Crystal & Case & Method & Remark & Result \\
\hline
amorphous Al$_{2}$O$_{3}$ on (-201) β-Ga$_{2}$O$_{3}$ & O vacancy (charge 0; 6.0 Å into the β-Ga2O3 from the interface; nearest its centre are Ga at 1.5 Å, Ga at 2.0 Å and Ga at 2.1 Å) in a stack & PBEsol on HSE06 geometries & atoms' shifts narrowly missed their lab check; one small model of the interface; the glass has partly ordered & defect-induced initial-state Ga 2p CLS of a single atom at 1.5 Å from the centre of the defect -0.07 eV; defect-induced initial-state Ga 2p CLS of a single atom at 2.0 Å from the centre of the defect 0.36 eV; defect-induced initial-state Ga 2p CLS of a single atom at 2.1 Å from the centre of the defect 0.38 eV; defect-induced initial-state Ga 2p CLS of a single atom at 2.2 Å from the centre of the defect 0.38 eV; defect-induced initial-state O 1s CLS of a single atom at 2.5 Å from the centre of the defect 0.36 eV; change in O 1s binding energy on introducing the defect (initial-state model, 2-atom average at 2.6 Å from the defect centre) 0.31 eV \\
a-Al$_{2}$O$_{3}$ on a-InGaZnO$_{4}$ & O vacancy with added F (charge +1; 6.3 Å into the amorphous InGaZnO4 from the interface; nearest its centre are F at 0.0 Å, Ga at 2.0 Å and Zn at 2.2 Å) in a stack & PBEsol on HSE06 geometries & atoms' shifts narrowly missed their lab check; one small model of the interface & defect-induced initial-state Ga 2p CLS of a single atom at 3.2 Å from the centre of the defect 0.25 eV; defect-induced initial-state O 1s CLS of a single atom at 3.2 Å from the centre of the defect 0.35 eV; defect-induced initial-state In 3d CLS of a single atom at 3.5 Å from the centre of the defect 0.25 eV \\
Al$_{0.25}$Ga$_{0.75}$N/GaN(0001) with the Al$_{0.25}$Ga$_{0.75}$N coherently strained to the substrate & N vacancy (charge 0; spin moment 1 μB; 3.6 Å into the GaN from the interface at the N face (000-1) of GaN; nearest its centre are Ga at 1.9 Å, Ga at 1.9 Å and Ga at 1.9 Å) in a stack & PBEsol on HSE06 geometries & atoms' shifts narrowly missed their lab check; one small model of the interface; the alloy is an ordered stand-in & change in Ga 2p binding energy on introducing the defect (initial-state model, 4-atom average at 1.9 Å from the defect centre) 0.34 eV; change in N 1s binding energy on introducing the defect (initial-state model, 5-atom average at 3.1 Å from the defect centre) 0.14 eV; change in N 1s binding energy on introducing the defect (initial-state model, 6-atom average at 3.2 Å from the defect centre) 0.01 eV; defect-induced initial-state Ga 2p CLS of a single atom at 3.2 Å from the centre of the defect -0.02 eV; defect-induced initial-state N 1s CLS of a single atom at 3.3 Å from the centre of the defect -0.06 eV \\
Al$_{2}$O$_{3}$ on (0001) GaN & O vacancy with added H (charge +1; 0.7 Å into the amorphous Al2O3 from the interface at the Ga face (0001) of GaN; nearest its centre are H at 0.0 Å, Ga at 1.6 Å and Al at 2.3 Å) in a stack & PBEsol on HSE06 geometries & atoms' shifts narrowly missed their lab check; one small model of the interface; the glass has partly ordered & defect-induced initial-state Ga 2p CLS of a single atom at 1.6 Å from the centre of the defect 0.67 eV; defect-induced initial-state Al 2p CLS of a single atom at 2.3 Å from the centre of the defect 0.65 eV; defect-induced initial-state Al 2p CLS of a single atom at 2.4 Å from the centre of the defect 0.98 eV; defect-induced initial-state O 1s CLS of a single atom at 2.6 Å from the centre of the defect 0.51 eV; defect-induced initial-state O 1s CLS of a single atom at 2.7 Å from the centre of the defect 0.71 eV; defect-induced initial-state N 1s CLS of a single atom at 2.8 Å from the centre of the defect 0.33 eV \\